Calculations on the manganese iron cobalt germanide MnFe₅CoGe [Pm] with r2SCAN meta-GGA (remark: doubtful) yield a formation energy of -0.1 eV/atom. Calculations on Ce2HfN2S2 [I4/mmm] with DFT (PBEsol) yield a magnetic moment of 0.3 μB/atom. Calculations on ordered FeGa₀.₂Al₀.₈ [P4/mmm] with DFT (PBEsol) yield a volume of 12 Å³/atom. With MACE-MPA-0 (machine-learned potential), we obtain for CuBa₂O₂Cl₂ [I4/mmm] a bulk modulus of 36 GPa.